r2SCAN meta-GGA run on ZnAl2SnSb4 (P-42m) finished: atomic volume = 30 A^3/atom
r2SCAN meta-GGA run on MgGeTeO6 (P42nm), (100) surface finished: ionisation energy = 8.2 eV
HSE06 hybrid DFT run on tetragonal magnesium hydride finished: computed minimum direct band gap = 5.79 eV
r2SCAN meta-GGA run on Sn2GeOsS4 (P1) finished: volumetric mass density = 6.03 g cm⁻³, crystal binding energy relative to isolated atoms = 4.17 eV/atom
optB86b-vdW run on CsPt2S3 (R-3m) finished: net magnetic moment μ = 0.0 μ_B/atom
r2SCAN+rVV10 run on Li2ZnSnS4 (I-4) finished: volumetric mass density = 3.22 g cm⁻³, E_hull (compound itself excluded from the hull) = -6 meV per atom, crystal binding energy relative to isolated atoms = 3.64 eV/atom; vs experiment: Li2ZnSnS4 (phase not stated): density 3.173 g/cm³ (calculated from X-ray cell)
r2SCAN+U run on BeNiO2 (P3m1) finished: atomic volume = 8 A^3/atom
HSE06 with spin-orbit coupling run on tin disulfide (SnS2) (Fd-3m) finished: offset of the lowest direct bandgap above the fundamental bandgap (HSE06 hybrid functional with spin–orbit interaction) = 0.13 eV, HSE06 band gap reduction due to spin-orbit coupling = 0.00 eV
HSE06 hybrid DFT run on Hf5Zr7N16 (Amm2) finished: computed energy gap = 0.7 eV
r2SCAN meta-GGA run on AlSi2C2N (P3m1), temperature: 300, grain: 20 finished: κL,c(300 K) from DFT (r2SCAN) + phonon BTE = 214.00 W/(m·K)
r2SCAN meta-GGA run on zincblende cadmium sulfide (F-43m) finished: mean sound velocity (Debye average) = 2.11 km/s, max. P-wave velocity VP over all directions = 4.48 km/s, minimum sound velocity over all directions = 1.40 km/s, longitudinal acoustic impedance of the polycrystalline aggregate = 19.8 MRayl, amorphous limit of the lattice thermal conductivity at 300 K from the Cahill model = 0.49 W/(m·K)
phonons alone in r2SCAN, at 300 K run on Mg3Zr8N11 (R-3m) finished: electron λ_mfp (300 K, r2SCAN) = 3.9 nm
r2SCAN+U run on α-vanadyl sulfate (P4/n) (remark: the magnetic order is undecided) finished: highest magnetic moment on any atom = 0.73 μ_B, volume magnetization μ0M = 0.15 T, magnetic energy difference ΔE = E_other − EFM (lowest-energy other order) = 0.0 meV per magnetic atom
r2SCAN+rVV10 run on PtAsSe (P213) finished: net magnetic moment μ = 0.0 μ_B/atom
r2SCAN meta-GGA run on scandium disilicide (ScSi2) (Cmcm) finished: formation energy = -0.5 eV/atom
GGA-PBEsol run on scandium aluminate (ScAlO3) (Pbcn) finished: formation energy = -3.3 eV/atom